{"compound": "Al in place of one Ru atom in the top plane of the Ru(10-10) surface", "method": "rev-vdW-DF2", "remark": "this method missed its lab check on pure metals", "E_f(Al_Ru) with respect to solid Al and Ru [eV]": -1.86, "segregation energy E_seg with respect to the same type of site at a depth of 4.6 Å (negative if this site is favoured) [eV]": -1.28}
{"compound": "single Ni-for-Ti substitution 4.2 Å under the Al-terminated (110) face of γ-phase TiAl", "system": "planes indexed using the cell with four atoms", "method": "BEEF-vdW on rescaled rev-vdW-DF2 geometries", "remark": "the same calculation in rev-vdW-DF2 missed its lab check on pure metals", "E_f(Ni_Ti) referenced to solid Ti and FM bulk Ni [eV]": 0.21}
{"compound": "Zn in place of one Si atom 0.6 Å below the Si-terminated hexagonal MoSi2(10-11) surface", "method": "BEEF-vdW on rescaled rev-vdW-DF2 geometries", "remark": "the same calculation in rev-vdW-DF2 missed its lab check on pure metals", "E_f(Zn_Si) with respect to solid Zn and Si [eV]": 0.35, "segregation energy E_seg with respect to the same type of site at a depth of 4.5 Å (negative if this site is favoured) [eV]": -0.65}
{"compound": "Ga in place of one Cu atom 4.1 Å below the Cu(111) surface", "method": "r2SCAN+rVV10 on rescaled rev-vdW-DF2 geometries", "remark": "the same calculation in rev-vdW-DF2 missed its lab check on pure metals", "reaction energy of Ga-for-Cu substitution by GaH3 gas, with 3/2 H2(g) and solid Cu as by-products [eV]": -1.96}
{"compound": "K on Ta's site in amorphous Ta4N5", "system": "mean over sites", "method": "r2SCAN", "remark": "not checked against measurements; a learned potential made the glass", "E_sub (vs. bulk K and bulk Ta) [eV]": 2.15}
{"compound": "one Cl atom filling a monovacancy 4.4 Å beneath the Ir(111) surface", "method": "r2SCAN+rVV10 on rescaled rev-vdW-DF2 geometries", "remark": "the same calculation in rev-vdW-DF2 missed its lab check on pure metals", "substitutional formation energy E_f (μ_Cl from gaseous HCl minus 1/2 H2, μ_Ir from bulk solid Ir) [eV]": 5.21}
{"compound": "Pt at an Ti site in a-Ti42C17N41", "system": "site average", "method": "RPBE on r2SCAN geometries", "remark": "not checked against measurements; a learned potential made the glass", "E_sub (vs. bulk Pt and bulk Ti) [eV]": 3.85}
{"compound": "Sn at an W site in a-W4N", "system": "site average", "method": "RPBE on r2SCAN geometries", "remark": "not checked against measurements; a learned potential made the glass", "E_sub (vs. bulk Sn and bulk W) [eV]": 1.18}